Compound; Space group; System; Theory; Remark; Result
HfO2; Pca21; Mg on Hf's site next to Mg on Hf's site; HSE06 hybrid DFT; the host may rearrange around Mg_Hf–Mg_Hf(0); net spin moment at charge 0 0 Bohr magnetons
baddeleyite (ZrO2); -; C_O–H_i pair; HSE06 hybrid DFT; C_O–H_i(+5) may not be converged; net spin moment at charge +5 0 Bohr magnetons
diamond cubic Si; Fd-3m; N_Si–Ni_i pair; HSE06 hybrid DFT; -; net spin moment at charge +1 0 Bohr magnetons
InGaZnO4; P2/m; Mg on Zn's site next to a vacancy of Ga, an ordered alloy; HSE06 hybrid DFT; the host may rearrange around Mg_Zn–v_Ga(0); net spin moment at charge 0 1 Bohr magnetons
zinc-blende AlAs; F-43m; Be on Al's site next to interstitial H; HSE06 hybrid DFT; Be_Al–H_i(-2) is lower with its parts further apart; net spin moment at charge -2 0 Bohr magnetons
w-AlN; -; Mg_Al–O_N pair; HSE06 hybrid DFT; -; "net spin moment at charge +1 1 Bohr magnetons; net spin moment at charge 0 0 Bohr magnetons"
wurtzite GaN; P6_3mc; B_Ga–F_i pair; HSE06 hybrid DFT; "B_Ga–F_i(+1) can rearrange into a lower defect; B_Ga–F_i can rearrange into a lower defect; the host may rearrange around B_Ga–F_i(+1)"; net spin moment at charge +1 2 Bohr magnetons
β-Ga2O3; C2/m; C_O–In_Ga pair; HSE06 hybrid DFT; the host may rearrange around C_O–In_Ga(+2); net spin moment at charge +2 0 Bohr magnetons